Computed values

| Compound | System | Functional | Remark | Result |
|---|---|---|---|---|
| shorted metal-ferroelectric-metal structure of Pca2_1 Hf0.5Zr0.5O2(111) with Ru(0001) as top and bottom electrodes | 6 cation planes thick, ordered alloy, hcp Ru strained to fit the film, abrupt single-domain model, polarization counted from cubic fluorite, with 1 O added for each outermost cation at its top interface, polarized toward the top interface | PBEsol on r2SCAN+rVV10 geometries | not checked against measurements | out-of-plane internal field E_int in the film (positive if parallel to the polarization) 4.5 MV/cm |
| (100)-oriented t-Hf0.5Zr0.5O2 (P42/nmc) between two molybdenum (110) electrodes shorted together | 8 cation planes thick, ordered alloy, clamped to the polar phase's lattice, pseudocubic indices, fourfold axis in the plane along the polar phase's long axis, bcc Mo strained to fit the film, abrupt single-domain model | RPBE on r2SCAN+rVV10 geometries | not checked against measurements | absolute value of the out-of-plane field Ez in the film 0.1 MV/cm |
| shorted MIM capacitor with a wurtzite Al0.67Sc0.33N(0001) dielectric and Pt(111) electrodes | 8 cation planes thick, ordered alloy with zigzag chains of the rarer cation, fcc Pt strained to fit the film, abrupt single-domain model, with 1/3 N removed and 1/3 O added for each outermost cation at its top interface, polarized toward the top interface | PBEsol on r2SCAN+rVV10 geometries | not checked against measurements | out-of-plane internal field E_int in the film (positive if parallel to the polarization) -1.6 MV/cm |
| tetragonal-phase (P4mm) BaTiO3(001) with RuO2-terminated SrRuO3(001) top and bottom contacts shorted together | 17 cation planes thick, ending in BaO, cubic perovskite SrRuO3 strained to fit the film, abrupt single-domain model, with Sr in place of all the outermost cations at its top interface, polarized away from the top interface | PBEsol on r2SCAN+rVV10 geometries | not checked against measurements; sensitive to spin; a band edge may be pinned at the Fermi level | out-of-plane internal field E_int in the film (positive if parallel to the polarization) -2.3 MV/cm |